Q: What does DFT (r2SCAN) give for orthorhombic Ta2S (Pbcm) (temp. 300 K) (remark: metallic, and in good metals electrons carry most of the heat; the lattice part leaves out scattering by electrons, so may be too high)?
A: The lattice heat conductivity is 8.1 W/(m·K), the isotopically pure κph is 8.2 W/(m·K), the κL at 100 nm grain size is 4.9 W/(m·K), the thermal diffusivity of the lattice is 3.8 mm²/s, the isochoric heat capacity Cv is 2.16 MJ/(m³ K) and the Cv-weighted anharmonic phonon linewidth as % of frequency is 0.56.

Task: estimate the DFT (r2SCAN) result for rhombohedral LiSr3Be3(BO3)3F4 (R3m).
Answer: upper limit of the phonon spectrum 1386 cm-1, highest LO phonon frequency at Γ 1386 cm-1, centroid of the phonon DOS 499 cm-1, Debye temperature ΘD based on the mean phonon frequency ⟨ω⟩ 958 K, largest gap in the vibrational density of states (VDOS) 217 cm-1 and zero-point energy 92.9 meV atom⁻¹

Task: estimate the r2SCAN+rVV10 and r2SCAN result for defect stannite zinc indium selenide.
Answer: effective longitudinal optical phonon frequency 24 meV

Q: What does DFT (r2SCAN) give for the XPS O 1s signal of orthorhombic MgVO3 (Cmcm) (reference: IrO2, in space group 136)?
A: The BE relative to the VBM is 530.37 eV, the shift in binding energy is 0.37 eV, the initial-state term of the binding energy shift ΔEB is -1.33 eV and the final-state relaxation component of ΔBE is 1.70 eV.

Task: estimate the r2SCAN+rVV10 result for monoclinic CrPSe3S (C2/m) (temp. 300 K).
Answer: frequency at which the normalised accumulated lattice thermal conductivity reaches 50% 37 cm-1 and frequency at which the normalised accumulated lattice thermal conductivity reaches 90% 116 cm-1

Q: What does DFT (r2SCAN) give for tetragonal Ba3Sn2 (P43212)?
A: The peak electromechanical coupling k² of the shear thickness mode is 0.2 %, the largest effective transverse piezoelectric coefficient of a clamped film is 0.17 C m⁻² and the maximum thin-film energy harvesting figure of merit is 0.12 GPa.

Task: estimate the DFT (r2SCAN) result for tetragonal BaRh2P2 (I4/mmm).
Answer: median phonon energy weighted by contribution to the resistivity at 77 K 11 meV

Task: estimate the DFT (r2SCAN) result for chalcopyrite BeGeN2 (temp. 300 K).
Answer: κL along a in a single 100 nm grain 24 W/(m·K), phonon thermal conductivity in the b direction inside one 100 nm grain 24 W/(m·K) and κL ∥ c (within one 100 nm grain) 28 W/(m·K)